Q: What does r²SCAN give for an O atom (bonded to 3 Ga; 1.87 Å from the defect) at an O vacancy with one H 3.2 Å away (charge -1; as H on metal; the missing O was bonded to 3 Ga; the metals nearest to the vacant site are Ga at 1.6 Å, In at 1.8 Å, Ga at 2.1 Å, Ga at 3.1 Å and Ga at 3.4 Å) in non-crystalline In-Ga oxide of metal composition In:Ga = 1:5 (remark: such values missed their lab check; a learned potential made the glass; metals trap two of the electrons, and in HSE06 such forms are almost never as stable as charge +1)?
A: The quadrupole coupling C_Q of ¹⁷O is 5.60 MHz and the field-gradient asymmetry η is 0.79.

Q: What does r2SCAN+rVV10 give for the band of the symmetric In-C stretch of CH3 bonded to In (one mode per cell) at the reacting site after the step InMe3 → InMe2* + Me* on Ru(0001) surface with a (2×2) overlayer of O in hcp hollows at 0.25 ML coverage (simulation cell of 1.0 nm²) (remark: the product may have lower forms)?
A: The mean length of the stretching bonds is 2.130 Å and the Cartesian force constant between the bond's two atoms (along the bond) is 10.6 eV/Å².

Task: estimate the harmonic transition-state theory on r2SCAN+rVV10//rev-vdW-DF2 result for the reaction Ir(cod)(Cp)* → Ir(cyclo[CCH2CH2CHCHCH2CH2CH])(Cp)* + H* on Ir(211) precovered with 7.7 NH per nm² (1.82 nm² cell, cod: 1,5-cyclooctadiene) (remark: the same calculation in rev-vdW-DF2 missed its lab check on clean surfaces' barriers; an adsorbate's ring lies on the surface, and has nearly left its metal; may be too fast, as any rise to the separated fragments isn't counted).
Answer: log10 of the forward rate constant in s⁻¹ (200 °C) 2.0, log10 of the forward rate constant in s⁻¹ (300 °C) 4.1 and log10 of the forward rate constant in s⁻¹ (400 °C) 5.7

Q: What does LAK on r2SCAN geometries give for an In atom (bonded to 5 O; 3.56 Å from the defect) at an O vacancy holding two H (charge 0; as two H on metals; the missing O was bonded to 1 In and 2 Ga; nearest metals Ga at 2.0 Å, Ga at 2.2 Å, In at 2.7 Å, In at 3.4 Å and In at 3.6 Å) in amorphous phase of In-Ga-Zn-O with 3:1:1 cation stoichiometry (remark: such values missed their lab check, which had only other elements; a learned potential made the glass; the sign means little, as η is near 1)?
A: The quadrupole coupling C_Q of ¹¹⁵In is -163 MHz.

Task: estimate the optB88-vdW//rev-vdW-DF2 result for the reaction Mo((CH3)3CN)2Cl2* → Mo(CH3C(CH2)(CH3)N)((CH3)3CN)Cl2* + H* on Mo(110) precovered with 9.1 CO per nm² (A = 1.75 nm²) (remark: the same calculation in rev-vdW-DF2 missed its lab check on clean surfaces' barriers; the surface itself rearranges; the layer rearranges into a higher form than its reference, and a lower one may exist).
Answer: energy of the transition state less that on the clean surface, both relative to the gas 3.23 eV

Task: estimate the r²SCAN result for F at the [-111] Σ13 (431) symmetric tilt grain boundary in fcc Cu (Cu substitutional site, 1.2 Å off the boundary plane, 1 solute/0.98 nm²) (remark: this method missed its lab check; the solute relaxes over 1 Å off that site).
Answer: segregation energy from a substitutional site in bulk Cu (negative if bound) -0.76 eV

Q: What does PBEsol on HSE06 geometries give for a complex of a missing Ga atom and a substitutional Si impurity at the Ga site in zinc-blende GaAs in #216 (charge -1, spin 1/2, about C1 symmetry, nucleus: As with 3 Ga at 2.45 Å, with the most spin) (remark: rough, as it's sensitive to the k-mesh)?
A: The quadrupole coupling eQVzz/h of ⁷⁵As is 33.3 MHz.

Task: estimate the HSE06 ΔSCF on r2SCAN+rVV10 geometries result for an O atom (bonded to C) of intact adsorbed CO2 on amorphous Al2O3 with 7.2 F per nm² (coverage 0.90 per nm²) (remark: not checked against measurements; one small patch, and a learned potential made the glass; the surface is metastable, as it has a lower form; less sure, as electrons probably drifted into a level that the hole pulls down).
Answer: core-level O 1s binding-energy shift (relative to O bonded to C in gaseous CO2) 1.01 eV

Q: What does optB86b-vdW give for a bilayer of MoSiGeN4 (N-Ge-N-Mo-N-Si-N from the bottom) on MoSiGeN4 (N-Si-N-Mo-N-Ge-N from the bottom) in AbBcBbA CbBaBbC stacking (site order: bottom to top, uppercase = anion) (remark: not checked against measurements)?
A: The calculated band gap is 1.26 eV.

Q: What does transition-state theory with Eckart tunneling on PW6B95-D3(BJ)//ωB97X-D3(BJ) give for the homogeneous gas-phase protolytic reaction between SiF3OCH3 and CH3OH producing SiF2(OCH3)2 and HF (remark: the same calculation in ωB97M-V missed its lab check on rates)?
A: The log10 of the rate constant in cm³ molecule⁻¹ s⁻¹ (100 °C, high-pressure limit) is -26.2, the log10 of the rate constant in cm³ molecule⁻¹ s⁻¹ (200 °C, high-pressure limit) is -23.8, the log10 of the rate constant in cm³ molecule⁻¹ s⁻¹ (300 °C, high-pressure limit) is -22.2 and the log10 of the rate constant in cm³ molecule⁻¹ s⁻¹ (400 °C, high-pressure limit) is -21.1.

Q: What does r2SCAN+rVV10 give for the reaction Co(N2H4)* + 2 Cl* → Co vacancy + CoCl2(N2H4)(g) at a top Co atom (originally bonded to 5 Cl) on CoCl2(10-14) (cell area 1.49 nm²) (remark: not checked against measurements)?
A: The desorption energy of the etch product is 2.78 eV.

Task: estimate the HSE06 result for Li on Zn's site next to N on O's site in InGaZnO4 in P2/m (with its cations ordered, on the O site with 2 Ga + 2 Zn neighbours at a mean 1.99 Å, net spin 1 μB at charge +3 and 2 μB at charge +2, in a metastable form at charge +2) (remark: one charge is never the lowest (negative U); from an extrapolated curve; such barriers missed their lab check, and real ones can be far lower).
Answer: classical capture barrier from the configuration-coordinate curves (electron capture at charge +3) 0.08 eV, Marcus capture barrier (electron capture at charge +3) 0.10 eV and Marcus capture barrier (hole capture at charge +2) 0.26 eV

Task: estimate the transition-state theory on rev-vdW-DF2//r2SCAN+rVV10 result for the reaction CoCp(CO)2 → Co(C5H5)(CO)* + CO* (dissociative adsorption) on uncovered Au(111) surface (surface supercell of 1.16 nm²) (remark: r2SCAN+rVV10 missed its lab check on barriers).
Answer: log10 of the rate of crossing the barrier in s⁻¹ (from the gas at 1 Torr, per free site, 100 °C) 0.2, log10 of the rate of crossing the barrier in s⁻¹ (from the gas at 1 Torr, per free site, 200 °C) 0.3, log10 of the rate of crossing the barrier in s⁻¹ (from the gas at 1 Torr, per free site, 300 °C) 0.4, log10 of the rate of crossing the barrier in s⁻¹ (from the gas at 1 Torr, per free site, 400 °C) 0.4, log10 of the rate constant of crossing the barrier in s⁻¹ (from the adsorbed state, 100 °C) 3.0 and log10 of the rate constant of crossing the barrier in s⁻¹ (from the adsorbed state, 200 °C) 5.2

Q: What does PBEsol ΔSCF on r2SCAN geometries give for Ge on La's site next to Hf on La's site in hexagonal La2O3 in P-3m1 (charge +2, atom: Hf with 6 O at 2.09 to 2.17 Å, part of the defect) (remark: such values missed their lab check, which had only other elements; the frozen core may make Hf's shifts 10 to 20% too large)?
A: The core-level Hf 4f binding-energy shift (relative to Hf on La's site at charge +1) is 0.13 eV.

Task: estimate the PBEsol on HSE06 geometries result for Mg on Zr's site next to a vacancy of O in monoclinic ZrO2 in P21/c (charge +1, spin 1/2, on the O site with 3 Zr at a mean 2.09 Å, about C1 symmetry, nucleus: Zr with 7 O at 2.03 to 2.27 Å, 2.21 Å from the atom with the most spin) (remark: this charge is never the stable one; the isotropic part is numerically unsure by about 3 MHz; the isotropic part lacks core polarization).
Answer: isotropic ⁹¹Zr hyperfine coupling a 6.92 MHz

Q: What does DLPNO-CCSD(T)/CBS//B3LYP-D4 plus ωB97M-V/SMD solvation give for the aqueous cleavage of the Si-Si bond of Si(SiH3)(OH)2-SiH3 (a cluster model of silicon) by OH⁻ (no further explicit waters, etchant at 1 mol/L, associative path) (remark: this method missed its lab check; with so few waters the barrier may be far off)?
A: The Gibbs energy barrier at 25 °C (largest rise from the reactants or any minimum reached first) is 59.0 kJ/mol and the log10 of the Eyring rate per bond in s⁻¹ (25 °C, 1 mol/L of etchant) is 2.5.

Q: What does r²SCAN give for interstitial O near the interface of Al2SiO5 on GaN(0001) (5.4 Å into the GaN from interface 2, the N face, (000-1), of GaN against Al2SiO5, bonded to 4 Ga at charge +2, bonded to 3 Ga at charge -2) (remark: one site in one model; a metastable level in HSE06; the same calculation in HSE06 missed its lab check)?
A: The transition level above valence band of GaN (-1/-2) is 1.64 eV.

Q: What does optB88-vdW//rev-vdW-DF2 give for adsorbed CH2CN on Ni–Si-terminated NiSi(010) (lattice constants ordered b < a < c) (remark: the same calculation in rev-vdW-DF2 missed its lab check)?
A: The formation energy (against CH4(g), NH3(g) and H2(g)) is 2.20 eV.

Q: What does RPBE//rev-vdW-DF2 give for the reaction SiF* + H* → HF* + Si* on Si-terminated ZrSi2(021) (axes c < a < b)?
A: The activation barrier from the separately adsorbed reactants is 2.35 eV.

Q: What does r2SCAN+rVV10 give for Mg_4 on clean TaC(100) (minimum-energy surface-parallel geometry)?
A: The shortest Mg-Mg distance within the cluster is 3.06 Å, the shortest distance to a surface C atom is 2.19 Å, the net Hirshfeld spin moment on the cluster is 0.0 μB and the adhesion energy against the free cluster frozen in this shape (positive if bound) is 7.10 eV.

Q: What does PBEsol on HSE06 geometries give for a complex of a substitutional P impurity at the N site and a substitutional F impurity at the N site in wurtzite GaN (charge +1, spin 1/2, about C1 symmetry, nucleus: Ga with 2 N at 1.92 Å and 1 P at 2.23 Å, with the most spin) (remark: this charge is never the stable one; the isotropic part lacks core polarization)?
A: The isotropic ⁶⁹Ga hyperfine coupling a is 1146 MHz and the axial ⁶⁹Ga hyperfine coupling b (A∥ = a + 2b) is 74.0 MHz.

Q: What does r2SCAN+rVV10 give for O3 adsorbed on the clean anatase TiO2(001) surface (coverage 0.78 per nm², reacted: split into O2 (on O and Ti) and O (on O and Ti), 1 O-O bond opened) (remark: the real surface's reconstruction is left out; the surface is metastable, as it has a lower form; other products may be lower)?
A: The reactive adsorption energy from the gas (negative if exothermic) is -2.15 eV.

Task: estimate the r2SCAN on r2SCAN+rVV10 geometries result for the reaction Ta-N + NH3 → Ta-NH2 + H-N of one molecule with one Ta-N bond in amorphous Ta3N5 (at one 2.04 Å bond picked as typical, with the attacked Ta bonded to 6 N, and the leaving N to 4 Ta at angles of 99°, 112° and 127° to the bond) (remark: the same calculation in r2SCAN+rVV10 missed its lab check on reaction energies; a learned potential made the glass; other bonds change too; the search is unsure in glasses with a metal; the attacked bond doesn't fully break).
Answer: reaction energy (from the free gas and the empty glass, negative if favourable) 1.54 eV

Q: What does r²SCAN give for a complex of a substitutional F impurity at the S site and a substitutional C impurity at the S site in 2H-MoS2 in #194 (2H polytype, at the measured lattice, charge -1, Cs symmetry, atom: the defect's F, with 3 Mo and 1 C as neighbours)?
A: The on-site force constant (stiffest axis, with all other atoms held) is 9.67 eV/Å², the on-site force constant (middle axis, with all other atoms held) is 2.89 eV/Å² and the on-site force constant (softest axis, with all other atoms held) is 2.70 eV/Å².